Q: What does r²SCAN give for an interstitial F atom in ScTi2N in Cmmm?
A: The interstitial fluorine binding energy is 4.40 eV, the ΔV_rel(F_i) is 4.5 Å^3 and the Δμ_tot of the cell upon incorporation of a single F atom is 0.00 Bohr magnetons.